GGA-PBEsol gives MoPt2 in I4/mmm (remark: doubtful: the cell is unstable against strain in DFT) an elastic constant C11 of 283.4 GPa, an elastic constant C12 of 368.4 GPa, an elastic constant C13 of 193.6 GPa, an elastic constant C33 of 586.7 GPa and an elastic constant C44 of 123.1 GPa. HSE gives ScNbGe in P4/nmm (remark: doubtful: the cell is unstable against strain in DFT) an elastic constant C11 of 80.50 GPa, an elastic constant C12 of 194.4 GPa, an elastic constant C13 of 76.55 GPa, an elastic constant C33 of 244.3 GPa and an elastic constant C44 of 68.41 GPa. GGA-PBEsol predicts that ScGaO3 in R-3c (remark: doubtful: the cell is unstable against strain in DFT) has an elastic constant C11 of 148.1 GPa, an elastic constant C12 of 408.8 GPa, an elastic constant C13 of 103.8 GPa, an elastic constant C33 of 242.7 GPa and an elastic constant C44 of 65.23 GPa. SevenNet-l3i5 (machine-learned potential) gives tetragonal InSrZn$_3$ in I4mm, tetragonal an elastic constant C11 of 56.43 GPa, an elastic constant C12 of 27.09 GPa, an elastic constant C13 of 40.08 GPa, an elastic constant C33 of 56.02 GPa and an elastic constant C44 of -46.81 GPa. PET-OMAD-S (machine-learned potential) predicts that trigonal Al$_4$AsB$_2$N$_5$ in P3m1, trigonal (remark: doubtful: the cell is unstable against strain in DFT) has an elastic constant C11 of 293.1 GPa, an elastic constant C12 of 141.6 GPa, an elastic constant C13 of -0.67 GPa, an elastic constant C33 of -2.78 GPa and an elastic constant C44 of -4.54 GPa. GGA-PBEsol gives hexagonal C$_2$GeMo$_4$Sb in P-6m2, hexagonal (remark: doubtful: the cell is unstable against strain in DFT) an elastic constant C11 of 300.2 GPa, an elastic constant C12 of 161.2 GPa, an elastic constant C13 of 180.3 GPa, an elastic constant C33 of 320.3 GPa and an elastic constant C44 of -33.52 GPa. GGA-PBEsol gives rhombohedral Bi$_2$O$_6$PbSn in R3, rhombohedral (remark: doubtful: the cell is unstable against strain in DFT) an elastic constant C11 of 140.5 GPa, an elastic constant C12 of 130.6 GPa, an elastic constant C13 of 62.33 GPa, an elastic constant C33 of 70.11 GPa and an elastic constant C44 of 23.59 GPa. GGA-PBEsol gives CaCd2ZnTe4 in R3m (remark: doubtful: the cell is unstable against strain in DFT) an elastic constant C11 of 49.17 GPa, an elastic constant C12 of 30.86 GPa, an elastic constant C13 of 26.71 GPa, an elastic constant C33 of 71.52 GPa and an elastic constant C44 of -18.91 GPa. PET-OMAD-S (machine-learned potential) predicts that tetragonal NaRbS in P4$_2$/mmc, tetragonal (remark: doubtful: the cell is unstable against strain in DFT) has an elastic constant C11 of 33.30 GPa, an elastic constant C12 of 20.69 GPa, an elastic constant C13 of 12.65 GPa, an elastic constant C33 of 37.78 GPa and an elastic constant C44 of -5.88 GPa. optB88-vdW gives KAuTe in F-43m (remark: doubtful: the cell is unstable against strain in DFT) an elastic constant C11 of 54.60 GPa, an elastic constant C12 of 20.30 GPa and an elastic constant C44 of -766.6 GPa. PET-MAD-S 1.6 (machine-learned potential) gives hexagonal rubidium cadmium chloride in P6$_3$/mmc, hexagonal (remark: doubtful: the cell is unstable against strain in DFT) an elastic constant C11 of 31.10 GPa, an elastic constant C12 of 11.84 GPa, an elastic constant C13 of 8.16 GPa, an elastic constant C33 of 38.72 GPa and an elastic constant C44 of -4.57 GPa. MACE-MPA-0 (machine-learned potential) predicts that rhombohedral Sb$_2$Zr$_3$ in R-3m, rhombohedral has an elastic constant C11 of 103.4 GPa, an elastic constant C12 of 72.22 GPa, an elastic constant C13 of 64.89 GPa, an elastic constant C33 of 132.0 GPa and an elastic constant C44 of 31.13 GPa.